Crystal	Space group	Case	Method	Remark	Result	lab value
Y₄AlN₅	No. 139	-	SevenNet-0 (machine-learned potential)	-	shear modulus (Hill average) 94.60 GPa; Young's modulus (Hill average) 237.3 GPa; elastic constant C11 283.9 GPa; elastic constant C12 93.81 GPa; elastic constant C13 102.7 GPa; elastic constant C33 282.7 GPa	-
Ge3C	P-4m2	-	GGA-PBE	-	shear modulus (Hill average) 59.91 GPa; Young's modulus (Hill average) 147.6 GPa; elastic constant C11 157.4 GPa; elastic constant C12 58.84 GPa; elastic constant C13 56.97 GPa; elastic constant C33 166.6 GPa	-
Tl₂ZnSnS₄	No. 12	-	MACE-MPA-0 (machine-learned potential)	-	shear modulus (Hill average) 13.45 GPa; Young's modulus (Hill average) 34.08 GPa; Poisson's ratio (Hill average) 0.267; longitudinal speed of sound in a polycrystal 2.616 km/s; transverse speed of sound in a polycrystal 1.475 km/s; elastic Debye temperature 168.9 K	-
SnSi5	P3m1	-	r²SCAN	-	shear modulus (Hill average) 56.99 GPa; Young's modulus (Hill average) 139.1 GPa; elastic constant C11 164.1 GPa; elastic constant C12 43.90 GPa; elastic constant C13 37.40 GPa	-
NbW₂Mo₂	No. 69	-	PET-MAD-S 1.6 (machine-learned potential)	-	shear modulus (Hill average) 94.25 GPa; Young's modulus (Hill average) 241.8 GPa; Poisson's ratio (Hill average) 0.283; longitudinal speed of sound in a polycrystal 4.839 km/s; transverse speed of sound in a polycrystal 2.663 km/s; elastic Debye temperature 348.5 K	-
Ta₂W₃N₅	No. 8	-	MACE-MPA-0 (machine-learned potential)	-	shear modulus (Hill average) 141.2 GPa; Young's modulus (Hill average) 377.0 GPa; Poisson's ratio (Hill average) 0.335; longitudinal speed of sound in a polycrystal 5.990 km/s; transverse speed of sound in a polycrystal 2.983 km/s; elastic Debye temperature 458.1 K	-
TaSiC2	P3m1	-	PET-OMAD-S (machine-learned potential)	-	shear modulus (Hill average) 86.97 GPa; Young's modulus (Hill average) 228.9 GPa; elastic constant C11 359.2 GPa; elastic constant C12 114.0 GPa; elastic constant C13 128.7 GPa; elastic constant C33 409.9 GPa	-
aluminium	No. 225	-	r²SCAN	doubtful	shear modulus (Hill average) 46.64 GPa; Poisson's ratio (Hill average) 0.288; longitudinal speed of sound in a polycrystal 7.447 km/s; transverse speed of sound in a polycrystal 4.063 km/s; elastic Debye temperature 537.0 K	shear modulus = 26 GPa (fcc), Poisson's ratio = 0.34 (face-centered cubic), longitudinal speed of sound = 6260 m/s, or 6.26 km/s (from measured elastic properties), transverse speed of sound = 3.12 km/s (298 K, isotropic medium value), Debye temperature = 428 K (referred to 0 K)
YSc₂InN₄	No. 139	-	PET-MAD-S 1.6 (machine-learned potential)	-	shear modulus (Hill average) 122.5 GPa; Young's modulus (Hill average) 299.9 GPa; elastic constant C11 330.7 GPa; elastic constant C12 92.59 GPa; elastic constant C13 112.9 GPa; elastic constant C33 336.5 GPa	-
CaMg₂Sb₂	No. 164	-	SevenNet-l3i5+D3(BJ) (machine-learned potential)	-	shear modulus (Hill average) 20.35 GPa; Young's modulus (Hill average) 52.83 GPa; elastic constant C11 74.13 GPa; elastic constant C12 36.16 GPa; elastic constant C13 28.12 GPa; elastic constant C33 62.63 GPa	-
SnGeS₂	No. 26	-	LDA	-	shear modulus (Hill average) 29.36 GPa; Young's modulus (Hill average) 72.60 GPa; Poisson's ratio (Hill average) 0.236	-
Fe₃Pt₂Ni₇	No. 47	-	EAM (force field)	-	shear modulus (Hill average) 60.95 GPa; Young's modulus (Hill average) 164.3 GPa	-
MgRuO₃	No. 148	-	PET-OMat-S (machine-learned potential)	-	shear modulus (Hill average) 49.61 GPa; Young's modulus (Hill average) 133.9 GPa; elastic constant C11 188.8 GPa; elastic constant C12 117.1 GPa; elastic constant C13 123.2 GPa; elastic constant C33 240.6 GPa	-
Li₂NiH₄	No. 139	lattice parameters set to Li₂PdH₄ values	MACE-MPA-0+D3(BJ) (machine-learned potential)	-	shear modulus (Hill average) 11.52 GPa; Young's modulus (Hill average) 29.08 GPa; elastic constant C11 80.43 GPa; elastic constant C12 -12.69 GPa; elastic constant C13 -1.28 GPa; elastic constant C33 54.58 GPa	-
In₄Se₃S	No. 156	-	PET-OMat-S+D3(BJ) (machine-learned potential)	-	shear modulus (Hill average) 10.38 GPa; Young's modulus (Hill average) 27.59 GPa; elastic constant C11 59.89 GPa; elastic constant C12 20.01 GPa; elastic constant C13 12.65 GPa; elastic constant C33 39.03 GPa	-
MoCo₂Al	No. 123	-	SevenNet-l3i5 (machine-learned potential)	doubtful: the cell is unstable against strain in DFT	shear modulus (Hill average) 31.95 GPa; Young's modulus (Hill average) 91.70 GPa; elastic constant C11 332.5 GPa; elastic constant C12 142.1 GPa; elastic constant C13 221.3 GPa; elastic constant C33 285.3 GPa	-
Fe2CoMn	P4/mmm	-	MACE-MPA-0 (machine-learned potential)	-	shear modulus (Hill average) 56.61 GPa; Young's modulus (Hill average) 145.5 GPa; elastic constant C11 240.2 GPa; elastic constant C12 -9.32 GPa; elastic constant C13 95.71 GPa; elastic constant C33 183.5 GPa	-
CrMoN₂	No. 194	-	MACE-MPA-0 (machine-learned potential)	-	shear modulus (Hill average) 192.6 GPa; Young's modulus (Hill average) 496.9 GPa; elastic constant C11 587.7 GPa; elastic constant C12 237.4 GPa; elastic constant C13 285.5 GPa; elastic constant C33 810.7 GPa	-
InCuGa₂O₄	No. 187	-	r²SCAN	-	shear modulus (Hill average) 73.50 GPa; Young's modulus (Hill average) 191.7 GPa; elastic constant C11 271.2 GPa; elastic constant C12 93.88 GPa; elastic constant C13 78.41 GPa; elastic constant C33 449.7 GPa	-
RuCoTiSi₆	No. 107	-	PET-OMat-S (machine-learned potential)	-	shear modulus (Hill average) 65.16 GPa; Young's modulus (Hill average) 169.8 GPa; elastic constant C11 169.1 GPa; elastic constant C12 126.1 GPa; elastic constant C13 116.4 GPa; elastic constant C33 257.5 GPa	-
titanium(IV) oxide	No. 154	-	GGA-PBEsol	-	shear modulus (Hill average) 13.07 GPa; Young's modulus (Hill average) 36.08 GPa; elastic constant C11 73.85 GPa; elastic constant C12 34.46 GPa; elastic constant C13 40.33 GPa	TiO2 (phase not stated): shear modulus = 112 GPa (298 K, isotropic average from single-crystal elastic constants); TiO2 (rutile, P42/mnm): Young's modulus = 293 GPa (isotropic average)
cubic rubidium copper trifluoride	-	lattice parameters set to RbFeF₃ values	PET-OMat-S (machine-learned potential)	-	shear modulus (Hill average) 25.08 GPa; Young's modulus (Hill average) 64.19 GPa; elastic constant C11 71.78 GPa; elastic constant C12 36.93 GPa; elastic constant C44 32.02 GPa	-
WNbCSi	No. 160	-	MACE-MPA-0 (machine-learned potential)	-	shear modulus (Hill average) 59.38 GPa; Young's modulus (Hill average) 159.5 GPa; elastic constant C11 260.7 GPa; elastic constant C12 120.8 GPa; elastic constant C13 133.6 GPa; elastic constant C33 229.4 GPa	-
FePt₂Ni₅	No. 123	-	PET-OMat-S (machine-learned potential)	-	shear modulus (Hill average) 95.50 GPa; Young's modulus (Hill average) 230.5 GPa; elastic constant C11 287.8 GPa; elastic constant C12 24.16 GPa; elastic constant C13 87.49 GPa; elastic constant C33 206.8 GPa	-
SmNd	No. 194	-	MACE-MPA-0 (machine-learned potential)	-	shear modulus (Hill average) 18.90 GPa; Young's modulus (Hill average) 47.53 GPa; elastic constant C11 58.69 GPa; elastic constant C12 19.71 GPa; elastic constant C13 17.59 GPa; elastic constant C33 67.28 GPa	-
trilithium arsenide	No. 191	-	GGA-PBE	-	shear modulus (Hill average) 12.47 GPa; Young's modulus (Hill average) 32.21 GPa; elastic constant C11 69.37 GPa; elastic constant C12 10.03 GPa; elastic constant C13 -0.15 GPa	-
2H-tungsten(IV) selenide	-	-	GFN1-xTB (tight binding)	-	shear modulus (Hill average) 40.06 GPa; Young's modulus (Hill average) 96.70 GPa; elastic constant C11 183.2 GPa; elastic constant C12 24.12 GPa; elastic constant C13 11.92 GPa	WSe2 (P63/mmc): Young's modulus = 258.6 GPa (monolayer)
MoTaSi₂	No. 166	-	PET-MAD-S 1.6 (machine-learned potential)	-	shear modulus (Hill average) 62.14 GPa; Young's modulus (Hill average) 165.1 GPa; elastic constant C11 235.8 GPa; elastic constant C12 106.8 GPa; elastic constant C13 136.6 GPa; elastic constant C33 211.8 GPa	-
Ga2NP	P3m1	-	PET-OMAD-S (machine-learned potential)	-	shear modulus (Hill average) 55.02 GPa; Young's modulus (Hill average) 141.2 GPa; elastic constant C11 174.9 GPa; elastic constant C12 68.32 GPa; elastic constant C13 63.61 GPa; elastic constant C33 244.2 GPa	-
Ta₂NbN₃	No. 44	-	PET-MAD-S 1.6 (machine-learned potential)	-	shear modulus (Hill average) 216.2 GPa; Young's modulus (Hill average) 512.7 GPa	-
Hg₃Zn₃TeS₂Se₃	No. 157	-	Stillinger-Weber (force field)	-	shear modulus (Hill average) 26.34 GPa; Young's modulus (Hill average) 69.79 GPa; elastic constant C11 103.7 GPa; elastic constant C12 50.07 GPa; elastic constant C13 45.44 GPa; elastic constant C33 108.9 GPa	-
Ti₆BC₃	No. 38	-	PET-OMat-S (machine-learned potential)	-	shear modulus (Hill average) 135.3 GPa; Young's modulus (Hill average) 327.8 GPa; Poisson's ratio (Hill average) 0.211; longitudinal speed of sound in a polycrystal 8.525 km/s; transverse speed of sound in a polycrystal 5.160 km/s; elastic Debye temperature 765.5 K	-